HSE predicts that C20H14N6PdS4 [P-1] has a computed minimum direct energy gap of 1.20 eV and a computed band gap with SOC of 1.08 eV.
HSE gives CuSnF6 [P-1] a computed minimum direct energy gap of 4.70 eV and a computed band gap with SOC of 4.59 eV.
HSE gives Co5(P2O7)4 [P-1] a computed minimum direct energy gap of 0.26 eV.
HSE predicts that artroeite (PbAl(OH)2F3) has a computed minimum direct energy gap of 6.13 eV, a computed band gap with SOC of 5.47 eV and a computed smallest same-k valence-to-conduction gap with SOC of 5.67 eV.
HSE predicts that Na2ZrSnS4 [P2/m] has a computed minimum direct energy gap of 0.47 eV, a computed band gap with SOC of 0.24 eV and a computed smallest same-k valence-to-conduction gap with SOC of 0.47 eV.
HSE gives Tl3CdPu2S6 [C2/m] a computed minimum direct energy gap of 0.42 eV.
HSE predicts that CaCuSb [P63/mmc] has a computed minimum direct energy gap of 1.19 eV, a computed band gap with SOC of 0.10 eV and a computed smallest same-k valence-to-conduction gap with SOC of 1.00 eV.
r²SCAN predicts that CsPbScF6 [P312] has a computed minimum direct energy gap of 5.52 eV and a computed band gap with SOC of 4.88 eV.
HSE predicts that Cu3P4S3Br3 [Pnma] has a computed minimum direct energy gap of 2.71 eV and a computed band gap with SOC of 2.70 eV.
HSE predicts that BaSb2Te4 [Cmcm] has a computed minimum direct energy gap of 0.42 eV, a computed band gap with SOC of 0.06 eV and a computed smallest same-k valence-to-conduction gap with SOC of 0.06 eV.
HSE predicts that ordered Ga1.5Al0.5Br3 [Cmc2_1] has a computed minimum direct energy gap of 3.61 eV and a computed band gap with SOC of 3.47 eV.
HSE gives C12H16O2 [P-1] a computed minimum direct energy gap of 4.93 eV and a computed band gap with SOC of 4.86 eV.
r2SCAN+rVV10 gives Tl2Sr(SeO3)2 [C2/m] a computed minimum direct energy gap of 3.03 eV and a computed band gap with SOC of 2.54 eV.
r2SCAN+rVV10 predicts that ordered Sn0.5Ge0.5S [Pmn2_1] has a computed minimum direct energy gap of 1.47 eV and a computed band gap with SOC of 1.01 eV.
r²SCAN gives LaCu(SO4)2 [P-3m1] a computed minimum direct energy gap of 1.37 eV.
HSE predicts that Ra2GdOsO6 [Fm-3m] has a computed minimum direct energy gap of 2.07 eV.
r2SCAN+rVV10 gives NaSrBiBr6 [P-31c] a computed minimum direct energy gap of 4.07 eV and a computed band gap with SOC of 2.90 eV.
HSE predicts that Mg2VN3 [C2/c] has a computed minimum direct energy gap of 1.79 eV and a computed band gap with SOC of 1.39 eV.
HSE predicts that C6H4CdN4S2 [P2_1/m] has a computed minimum direct energy gap of 3.69 eV and a computed band gap with SOC of 3.61 eV.
HSE gives EuNpO4(OH)·H2O [P-1] a computed minimum direct energy gap of 2.76 eV.
HSE gives Bi2GaS4Cl [C2/m] a computed minimum direct energy gap of 2.18 eV, a computed band gap with SOC of 1.95 eV and a computed smallest same-k valence-to-conduction gap with SOC of 2.01 eV.
r2SCAN+rVV10 predicts that AcNBr [C2/m] has a computed minimum direct energy gap of 0.87 eV and a computed band gap with SOC of 0.82 eV.
HSE gives Ba5B4TeO14 [P4/mnc] a computed minimum direct energy gap of 4.73 eV, a computed band gap with SOC of 4.66 eV and a computed smallest same-k valence-to-conduction gap with SOC of 4.74 eV.
HSE gives BaTe2 [Pnma] a computed minimum direct energy gap of 1.07 eV, a computed band gap with SOC of 0.75 eV and a computed smallest same-k valence-to-conduction gap with SOC of 0.81 eV.